At the r2SCAN+rVV10 level, BeBrF in #14 shows an interlayer slip barrier per unit area of 0.98 meV/Å² and a barrier height for layer gliding (at the higher-barrier gap where there are two) of 0.98 meV/Å².